Simulation summary

Task: estimate the transition-state theory on optB88-vdW//r2SCAN+rVV10 result for the reaction Ru(EtCp)(dmpd) → C14H19Ru* + H* (by C-H scission; Ru(EtCp)(dmpd) = (2,4-dimethylpentadienyl)(ethylcyclopentadienyl)ruthenium) at a full inhibitor layer of acetic acid (bound by AcOH → C2H3O2* + ½ H2; 7.6 per nm²) on bare Ru(0001) (1.57 nm² cell, gas at 10 Pa) (remark: not checked against measurements; from a constrained structure, not a true saddle; the inhibitors move aside, over an unknown barrier; with estimated vibrations).
Answer: Arrhenius activation energy of the reaction from the adsorbed state at 250 °C 3.74 eV, common logarithm of the forward reaction rate coefficient (per second, from the adsorbed state) at 250 °C -22.0 and log10 of the reaction probability at 250 °C -35.8

Q: What does transition-state theory on ωB97M-V//r2SCAN+rVV10 give for the reaction OctPO3H2 → C8H18O3P* + H* (by O-H scission, opening one of the surface's Si-O bonds; OctPO3H2 = octylphosphonic acid) on non-crystalline SiO₂ with 4.1 surface OH groups per square nanometer (2.90 nm² cell, gas at 10 Pa) (remark: r2SCAN+rVV10 missed its lab check on sticking probabilities; a lower path may exist; one patch of a glass that a learned potential made; the slab has a lower form)?
A: The Arrhenius activation energy of the reaction from the adsorbed state at 250 °C is 0.59 eV, the common logarithm of the forward reaction rate coefficient (per second, from the adsorbed state) at 250 °C is 6.3, the log10 of the rate constant of the reverse reaction in s⁻¹ at 250 °C is 4.8 and the log10 of the one-way (forward) rate per site in s⁻¹ at 250 °C, with no reverse reaction is 4.2.

Task: estimate the transition-state theory on r2SCAN+rVV10 result for the reaction [C5H7O2]* + HfCp(NMe2)3 → NMe2* + [C5H7O2]Hf(C5H5)(NMe2)2 (HfCp(NMe2)3 = (cyclopentadienyl)tris(dimethylamido)hafnium) at a full inhibitor layer of acetylacetone (enol) (bound by Hacac + NH2* → C5H7O2* + NH3; 3.4 per nm²) on amorphous Si3N4 with 4.3 NH2 and 4.3 NH per nm² (1.16 nm² cell, gas at 10 Pa) (remark: not checked against measurements; a structure isn't fully relaxed; from a constrained structure, not a true saddle; its edge-sharing tetrahedra may be unusually reactive; one patch of a glass that a learned potential made; other bonds change too; the slab has a lower form; with estimated vibrations).
Answer: Arrhenius activation energy of the reaction from the adsorbed state at 250 °C 5.38 eV, base-10 logarithm of the Arrhenius A factor for reaction from the adsorbed precursor state in s⁻¹ at 250 °C 13.1, common logarithm of the forward reaction rate coefficient (per second, from the adsorbed state) at 250 °C -38.7 and log10 of the reaction probability at 250 °C -53.5

Task: estimate the transition-state theory on r2SCAN+rVV10 result for the reaction MoOCl4 → MoOCl3* + Cl* at a full inhibitor layer of (dimethylamino)trimethylsilane (bound by SiMe3(NMe2) → SiC5H14N* + ½ H2; 2.0 per nm²) on clean W(110) surface (1.48 nm² cell, gas at 10 Pa) (remark: not checked against measurements; the inhibitors move aside, over an unknown barrier; with estimated vibrations).
Answer: Arrhenius activation energy of the reaction from the adsorbed state at 400 °C 0.61 eV, base-10 logarithm of the Arrhenius A factor for reaction from the adsorbed precursor state in s⁻¹ at 400 °C 13.2, common logarithm of the forward reaction rate coefficient (per second, from the adsorbed state) at 400 °C 8.6 and log10 of the one-way (forward) rate per site in s⁻¹ at 400 °C, with no reverse reaction 4.1

Task: estimate the transition-state theory on rev-vdW-DF2//r2SCAN+rVV10 result for the reaction [C2H5O]* + HfCl4 → Cl* + [C2H5O]HfCl3 at a full inhibitor layer of ethanol (bound by EtOH + OH* → C2H5O* + H2O; 5.4 per nm²) on non-crystalline Al₂O₃ with 7.2 surface OH groups per square nanometer (1.11 nm² cell, gas at 10 Pa) (remark: not checked against measurements; from a constrained structure, not a true saddle; one patch of a glass that a learned potential made; the slab has a lower form; with estimated vibrations).
Answer: Arrhenius activation energy of the reaction from the adsorbed state at 250 °C 0.48 eV, common logarithm of the forward reaction rate coefficient (per second, from the adsorbed state) at 250 °C 8.5 and log10 of the reaction probability at 250 °C -2.9

Q: What does transition-state theory on rev-vdW-DF2//r2SCAN+rVV10 give for the reaction O-H* + Hf(NMe2)4 → O-Hf(NMe2)3* + HNMe2 (Hf(NMe2)4 = tetrakis(dimethylamido)hafnium) at a full inhibitor layer of (diethylamino)trimethylsilane (bound by SiMe3(NEt2) + H* → SiC3H9* + C4H11N; 2.5 per nm²) on non-crystalline HfO₂ with 6.7 surface OH groups per square nanometer (1.19 nm² cell, gas at 10 Pa) (remark: not checked against measurements; one patch of a glass that a learned potential made; the top may be a constrained point on the way into the layer; with estimated vibrations)?
A: The Arrhenius activation energy of the reaction from the adsorbed state at 250 °C is 1.53 eV, the common logarithm of the forward reaction rate coefficient (per second, from the adsorbed state) at 250 °C is -4.9 and the log10 of the reaction probability at 250 °C is -18.1.

Q: What does transition-state theory on optB88-vdW//r2SCAN+rVV10 give for the reaction Hf(NMe2)4 → C8H23HfN4* + H* (by C-H scission, on the surface's metal atoms; Hf(NMe2)4 = tetrakis(dimethylamido)hafnium) at a full inhibitor layer of butanethiol (bound by BuSH → C4H9S* + ½ H2; 5.6 per nm²) on clean TiN (100) facet (1.78 nm² cell, gas at 10 Pa) (remark: not checked against measurements; from a constrained structure, not a true saddle; its electronic state is in doubt; the inhibitors move aside, over an unknown barrier; the reference layer relaxed to a lower form; with estimated vibrations)?
A: The Arrhenius activation energy of the reaction from the adsorbed state at 250 °C is 5.48 eV and the common logarithm of the forward reaction rate coefficient (per second, from the adsorbed state) at 250 °C is -45.0.

Task: estimate the transition-state theory on r2SCAN+rVV10 result for the reaction TaCl5 → TaCl4* + Cl* on clean Cu(111) surface (0.88 nm² cell, gas at 10 Pa) (remark: this method missed its lab check on sticking probabilities).
Answer: Arrhenius activation energy of the reaction from the adsorbed state at 250 °C 0.20 eV, base-10 logarithm of the Arrhenius A factor for reaction from the adsorbed precursor state in s⁻¹ at 250 °C 12.4, common logarithm of the forward reaction rate coefficient (per second, from the adsorbed state) at 250 °C 10.5, log10 of the rate constant of the reverse reaction in s⁻¹ at 250 °C 6.5 and log10 of the one-way (forward) rate per site in s⁻¹ at 250 °C, with no reverse reaction 4.1

Task: estimate the transition-state theory on optB88-vdW//r2SCAN+rVV10 result for the reaction HfCl4 → HfCl3* + Cl* at a full inhibitor layer of butanal (bound by butanal → C4H7O* + ½ H2; 5.9 per nm²) on clean Mo(110) surface (1.54 nm² cell, gas at 10 Pa) (remark: not checked against measurements; from a constrained structure, not a true saddle; includes a rearrangement of the surface; the top may be a constrained point on the way into the layer; with estimated vibrations).
Answer: Arrhenius activation energy of the reaction from the adsorbed state at 250 °C 1.02 eV, common logarithm of the forward reaction rate coefficient (per second, from the adsorbed state) at 250 °C 3.0 and log10 of the one-way (forward) rate per site in s⁻¹ at 250 °C, with no reverse reaction -4.7